GaP (R-3m) by PBE+D3 => bulk modulus B 77 GPa; vs expt.: GaP (cubic, F-43m): bulk modulus = 89 GPa
AgNiCrF6 (C2/c) by PBE+U => largest on-site spin moment 2.900 μB
Ba2FeSnO6 (P4/mmm) by DFT (PBE) => formation energy per atom -2.1 eV per atom
BaSrHfZrO6 (Pmmm), uniaxially strained by +0.5% along [001] by r2SCAN meta-GGA => V/N 14 Å³ per atom
In3GaP4 (Cmmm) by r2SCAN meta-GGA => near-Fermi-level density of states (DOS, window half-width ≈ 0.2 eV) 0.494 states/eV per atom
Ti5C2N3 (C2/m), +1.5% biaxial strain in the (001) plane by DFT (PBEsol) => near-Fermi-level density of states (DOS, window half-width ≈ 0.2 eV) 0.347 states/eV per atom, ΔE vs. the undeformed cell 7.775 meV atom⁻¹, mean in-plane stress (negative in compression) 9.194 GPa
NiCu7 (Cmmm), at 4 GPa by DFT (PBE) => maximum first-shell bond length around nickel 2.548 angstrom, ΔV/V_0 -2.529 %
Tl2Co2Si2O7 (Ama2) by PBE+U => formation energy per atom -2.1 eV per atom
NaAlTe2 (I4/mcm), +4.5% strain along [100], no Poisson relaxation by SCAN => ΔE vs. the undeformed cell 3.450 meV atom⁻¹, σ_uniaxial (tensile > 0) 0.908 GPa
Mn2ReCSn (P4/mmm), biaxial ε_∥ = +1%, (001) plane by DFT (PBEsol) => a-axis length 3.939 angstrom, lattice constant c 4.064 angstrom, density ρ 11.24 g/cm^3, average distance from each atom to its closest neighbor 2.145 angstrom, d_min(Mn–first shell) 1.969 angstrom, maximum first-shell bond length around manganese 1.969 angstrom
lead zirconate (PbZrO3) (P4mm), biaxial ε_∥ = +1.2%, (100) plane by rVV10 (remark: doubtful) => directionally averaged hole effective mass (harmonic mean) 0.601 m_0
VCoSi (P-62m) by PET-OMat-S (machine-learned potential) (remark: without LO-TO splitting) => highest optical phonon frequency at Γ 454 cm-1
BiTe (P-3m1) by r2SCAN+rVV10 => calculated electronic band gap 0.0 eV
Bi2FeAlO6 (P4/mmm) by DFT (PBEsol) => density ρ 9.225 g/cm^3, average distance from each atom to its closest neighbor 2.036 angstrom, a-axis length 3.760 angstrom, lattice constant c 7.597 angstrom, avg. NN distance at the Fe site (6 neighbors) 1.892 angstrom
GdMn4Fe2Sn6 (Cmm2) by PBE+U => V/N 18 Å³ per atom
Ba2CuS3 (P-6) by PW91 => calculated electronic band gap 0.0 eV